{"compound": "amorphous Ga2O3", "system": "O atom (bonded to 4 Ga; 2.90 Å from the defect) at an O vacancy (charge +2; the missing O was bonded to 3 Ga; nearest metals Ga at 1.6 Å, Ga at 2.1 Å, Ga at 2.2 Å, Ga at 3.1 Å and Ga at 3.3 Å)", "method": "HSE06 on r2SCAN geometries", "remark": "such values missed their lab check; a learned potential made the glass; includes a lasting rearrangement of the glass", "¹⁷O quadrupole coupling C_Q (eQV_zz/h) [MHz]": 1.76}
{"compound": "Sn_5 cluster on the clean TaC(100) surface", "system": "lowest flat-lying form", "method": "r2SCAN+rVV10", "minimum Sn–Sn distance within the cluster [angstrom]": 3.20, "shortest interatomic distance to C in the surface [angstrom]": 2.25, "Bader charge transfer from the cluster to the support (positive when the cluster loses electrons) [e]": 0.83, "Hirshfeld-partitioned net spin moment on the supported cluster [Bohr magnetons]": 0.0, "cluster–substrate binding energy excluding the relaxation of the detached cluster (positive = bound) [eV]": 10.38}
{"compound": "In-Zn-O in the amorphous phase (In:Zn at. ratio 1:2)", "system": "Zn atom (bonded to 4 O at 1.96 to 2.07 Å), defect-free, quenched sample 7", "method": "LAK on r2SCAN geometries", "remark": "such values missed their lab check; a learned potential made the glass", "⁶⁷Zn quadrupolar coupling constant C_Q [MHz]": 43.9}
{"compound": "α-AlF₃(011̄2) with a single AlF₃ ad-unit", "system": "ligand transfer F* + TiCl4 → Cl* + TiFCl3, which hands Cl to the added Al atom (originally bonded to 5 F; already with 1 Cl in place of as many F), 1.92 nm² cell", "method": "r2SCAN+rVV10", "remark": "not checked against measurements", "adsorption energy before reaction (negative if bound) [eV]": -1.65, "reaction energy at infinite separation of both reactants and products [eV]": 0.35, "energy of reaction from the isolated reactants to the adsorbed products, without desorption [eV]": -1.51, "energy of the desorbed gaseous product relative to its adsorbed state [eV]": 1.87}
{"compound": "cubic Sc₂O₃", "system": "complex of H at an interstitial site and substitutional Al on the Sc site, charge +1, on the Sc site with 6 O at 2.12 Å", "method": "r²SCAN", "remark": "such values missed their lab check, which had only other elements", "initial-state ΔBE(Sc 2p) vs. defect-free crystal (single atom at r = 4.0 Å from defect center) [eV]": 0.18}
{"compound": "protonolysis reaction MoCl₅(g) + CH₃CH₂OH(g) → Mo(CH₃CH₂O)Cl₄(g) + HCl(g)", "method": "PW6B95-D3(BJ)//ωB97X-D3(BJ)", "remark": "the same calculation in ωB97M-V missed its lab check on transition metals' reaction enthalpies", "heat of reaction ΔH at 298 K [kJ mol⁻¹]": -46.1}
{"compound": "O vacancy in the interfacial region between HfO₂ and the In-terminated InP(001) substrate", "system": "3.3 Å into the amorphous HfO2 from interface 1, the upper cation-terminated (001) face of InP against HfO2, at a site bonded to 4 Hf", "method": "r²SCAN", "remark": "one site in one model; shallow levels aren't counted; a lower structure may be missing", "defect charge q stable over the whole InP bandgap [e]": 2}
{"compound": "C", "space_group": "Fd3̄m", "system": "complex of substitutional N and substitutional Ge, in its lowest form at each charge", "method": "r²SCAN", "lowest principal elastic dipole moment at charge 0 (positive sign: defect expands the lattice) [eV]": 24.6, "P2 (q = 0), elastic dipole tensor eigenvalue with P1 ≤ P2 ≤ P3 (positive for expansion) [eV]": 29.2, "largest eigenvalue of the defect force-dipole tensor at charge 0 (positive when the defect expands the lattice) [eV]": 51.6}
{"compound": "Si solute at the fcc Cu Σ5 (001) twist boundary", "system": "substituting for Cu, 3.13 solute atoms per nm²", "method": "r2SCAN + Landauer transport", "remark": "this method missed its lab check on pure metals' clean boundaries; the solute changed the boundary's structure; may not be converged", "solute contribution to the specific grain boundary resistance [fΩ m²]": 0.144, "areal resistance [fΩ m²]": 0.302, "average probability of electron reflection [%]": 25.0, "ballistic Landauer conductance per unit area [×10¹⁵ S/m²]": 0.8294}
{"compound": "reaction Ir(acac)(CO)2(g) + 1/2 CH3OH(g) → Ir(s) + Hacac(g) + 1/2 HCHO(g) + 2 CO(g)", "system": "Hacac: acetylacetone (enol), acac: acetylacetonate", "method": "RPBE//rev-vdW-DF2", "remark": "this method missed its lab check, putting depositions too far uphill", "electronic reaction energy ΔEr [eV]": 1.72, "ΔG_rxn (200 °C, each gas at 1 bar) [eV]": 0.10, "ΔG_rxn (300 °C, each gas at 1 bar) [eV]": -0.19, "ΔG_rxn (400 °C, each gas at 1 bar) [eV]": -0.48}
{"compound": "a 3-atom Ir cluster on bare monoclinic ZrO2(-111)", "system": "unreacted with the surface", "method": "PBEsol", "remark": "the same calculation in r2SCAN+rVV10 missed its lab check; rests on an intact structure that is metastable against reacting with the surface", "ΔE(upright or heaped − flat-lying) [eV]": -0.81}
{"compound": "amorphous In-Zn oxide (In:Zn = 5:1)", "system": "In atom (bonded to 5 O; 3.88 Å from the defect) at an O vacancy holding one H (charge +1; as H on metal; the missing O was bonded to 2 In and 1 Zn; nearest metals Zn at 1.9 Å, In at 2.2 Å, In at 2.6 Å, Zn at 2.7 Å and In at 3.3 Å)", "method": "r²SCAN", "remark": "such values missed their lab check, which had only other elements; a learned potential made the glass; includes a lasting rearrangement of the glass; the sign means little, as η is near 1", "C_Q(¹¹⁵In) [MHz]": -194, "EFG asymmetry parameter η": 0.97}